We ran DFT (r2SCAN) on VMo$_{3}$Te$_{2}$Se$_{6}$ (Pm) and found that its density of states within about 0.4 eV of the Fermi level is 0.404 states/eV per atom.